r2SCAN meta-GGA predicts that the (31-42) facet of rhombohedral La3AsS3 [R3c] has a surface energy of 0.81 J/m².
r2SCAN meta-GGA gives the (20-21) facet of Hf2AlN MAX phase [P6_3/mmc] a surface energy of 1.87 J/m².
r2SCAN meta-GGA predicts that the (0001) facet of trigonal CsPa3O2N4 [P-3m1] has a surface energy of 0.40 J/m².
r2SCAN meta-GGA gives the (130) facet of orthorhombic Zr3SiC [Cmcm] a surface energy of 1.81 J/m².
r2SCAN meta-GGA predicts that the (310) facet of orthorhombic digallium trisulfide [Cmc2_1] has a surface energy of 0.45 J/m².
r2SCAN meta-GGA predicts that the (311) facet of cubic KBaRhMoO6 [F-43m] (remark: may be polar) has a surface energy of 1.29 J/m².
r2SCAN meta-GGA predicts that the (110) facet of cubic Sm4IrTl [F-43m] has a surface energy of 1.08 J/m².
r2SCAN meta-GGA gives the (11-20) surface of CrSi2-type WAl2 [P6222] (remark: perhaps lowered by a distortion) a surface energy of 1.84 J/m².
r2SCAN meta-GGA gives the (10-13) facet of hexagonal ZrTaC2 [P6_3/mmc] a surface energy of 2.53 J/m².
r2SCAN meta-GGA predicts that the (0001) facet of rhombohedral Li3Ti3Ta5Ir8Si8 [R3m] (remark: may be polar) has a surface energy of 1.91 J/m².
r2SCAN meta-GGA predicts that the (010) surface of Mg3Zn16AlO(OH)20F19 [P1] has a surface energy of 0.75 J/m².
r2SCAN meta-GGA gives the (111) facet of cubic Fe3PtB [Pm-3m] a surface energy of 1.57 J/m².
r2SCAN meta-GGA predicts that the (0001) facet of rhombohedral BaSiC3 [R-3m] has a surface energy of 0.42 J/m².
r²SCAN+rVV10 gives the (102) facet of tetragonal Na3Ba4CuTe4F4 [P-42m] a surface energy of 0.54 J/m².
r²SCAN+rVV10 predicts that the (100) surface of Ti3O3N [Pm-3m] has a surface energy of 1.52 J/m².
r2SCAN meta-GGA predicts that the (112) facet of tetragonal ordered MgSe0.5S0.5 [P-4m2] has a surface energy of 0.59 J/m².
r²SCAN+rVV10 gives the (01-11) facet of trigonal MoAs2Te2 [P3m1] (remark: may be polar) a surface energy of 0.80 J/m².
r2SCAN meta-GGA predicts that the (0001) facet of NASICON-type magnesium titanium phosphate has a surface energy of 0.96 J/m².
r2SCAN meta-GGA predicts that the (10-1) facet of double perovskite Eu2HoTaO6 has a surface energy of 1.28 J/m².
r2SCAN meta-GGA gives the (113) surface of Ca3LaFe8As8 [P4/mmm] a surface energy of 0.68 J/m².
r2SCAN meta-GGA predicts that the (0001) surface of SmNb4S8 [P63/mmc] has a surface energy of 0.76 J/m².
r2SCAN meta-GGA predicts that the (112) surface of Fe3Te4 [I-42m] (remark: may be polar) has a surface energy of 0.19 J/m².
r2SCAN meta-GGA predicts that the (01-18) surface of Rh5Ge3 [R-3m] has a surface energy of 1.76 J/m².
r²SCAN+rVV10 predicts that the (011) surface of CuGaTeS [I212121] has a surface energy of 0.54 J/m².
r2SCAN meta-GGA predicts that the (12-32) facet of rhombohedral Ba4Y3F17 [R-3] has a surface energy of 0.56 J/m².
r2SCAN meta-GGA predicts that the (100) facet of monoclinic Os4ZnAl6Si [C2] (remark: may be polar) has a surface energy of 2.15 J/m².
r2SCAN meta-GGA gives the (51-1) surface of Ga9Ge2SiBiAs5 [C2] a surface energy of 0.66 J/m².
r2SCAN meta-GGA predicts that the (20-21) facet of hexagonal TaPd3 [P6_3/mmc] has a surface energy of 2.07 J/m².
r2SCAN meta-GGA predicts that the (10-11) facet of hexagonal zirconium(III) nitride [P6_3/mmc] has a surface energy of 2.27 J/m².
r2SCAN meta-GGA gives the (001) facet of orthorhombic ZrGaGe2 [Cmcm] a surface energy of 1.04 J/m².
r2SCAN meta-GGA gives the (011) facet of monoclinic CuP15 [P2_1] a surface energy of 0.10 J/m².
r2SCAN meta-GGA predicts that the (0001) facet of trigonal La6Rh5 [P-31c] has a surface energy of 0.88 J/m².